MoPdTi$_2$ (Fm-3m), neutral interstitial N atom ($\mathrm{N_{i}}$), 32-atom cell / GGA-PBEsol / density of states within about 0.4 eV of the Fermi energy 0.635 states/eV per atom
TiRu2NiAl2 (P4mm) / rev-vdW-DF2 / density of states within about 0.4 eV of the Fermi energy 0.437 states/eV per atom
Ca2Rh3Zn (R-3m), Ga substituting for Zn, 1 in 4 / WC / density of states within about 0.4 eV of the Fermi energy 0.844 states/eV per atom
Pt2Si3 (P63/mmc), Au substituting for Pt, 1 in 16 / r2SCAN+rVV10 / density of states within about 0.4 eV of the Fermi energy 0.259 states/eV per atom
Hf$_2$N$_5$VZr$_2$ (R-3m), B dopant on a N site ($\mathrm{B_{N}}$) (next to 3 Hf and 3 Zr), 1 in 20 / r²SCAN / density of states within about 0.4 eV of the Fermi energy 0.388 states/eV per atom / spin polarisation in the vicinity of the Fermi level 32.58 % / net spin magnetisation per cell 8.767 μ_B / maximum local spin moment 1.921 μ_B
LaSc$_6$Y (P-6m2) / GGA-PBEsol / density of states within about 0.4 eV of the Fermi energy 1.657 states/eV per atom
BaO2F (R3m), neutral F vacancy, 32-atom cell / GGA-PBEsol / density of states within about 0.4 eV of the Fermi energy 0.740 states/eV per atom
MgVGe (P4/nmm) / r2SCAN+D3(BJ) / density of states within about 0.4 eV of the Fermi energy 0.515 states/eV per atom
TaTe$_5$ (Cmcm), neutral Te monovacancy ($\mathrm{V_{Te}}$) (6-fold site), 36-atom cell / HSE06+D3(BJ) / density of states within about 0.4 eV of the Fermi energy 0.313 states/eV per atom
Cu$_6$PdRh (P4/mmm), neutral Pd monovacancy ($\mathrm{V_{Pd}}$), 32-atom cell / SG4 / density of states within about 0.4 eV of the Fermi energy 0.713 states/eV per atom
Co$_4$CuNi$_2$ (P3m1), Ru dopant on a Co site ($\mathrm{Ru_{Co}}$) (site 6 of 8), 4.17% Ru / GGA-PBEsol / density of states within about 0.4 eV of the Fermi energy 1.059 states/eV per atom / spin polarisation in the vicinity of the Fermi level -47.83 % / net spin magnetisation per cell 42.87 μ_B / maximum local spin moment 1.706 μ_B
Bi$_3$La$_8$SeTe$_4$ (R-3m) / r2SCAN+D3(BJ) / density of states within about 0.4 eV of the Fermi energy 0.535 states/eV per atom
Ti3MnRh2 (P4/mmm) / HSE12s / density of states within about 0.4 eV of the Fermi energy 0.523 states/eV per atom
Ti3Mo13 (Amm2), Nb substituting for Mo (site 6 of 7), 1 in 26 / r2SCAN+D3(BJ)-ATM / density of states within about 0.4 eV of the Fermi energy 0.619 states/eV per atom
CSc$_5$Se$_4$ (I4/m), Cl dopant on a Se site ($\mathrm{Cl_{Se}}$), 1 in 12 / r2SCAN+SOC / density of states within about 0.4 eV of the Fermi energy 0.481 states/eV per atom
YScAsSe (R3m) / optB86b-vdW / density of states within about 0.4 eV of the Fermi energy 0.472 states/eV per atom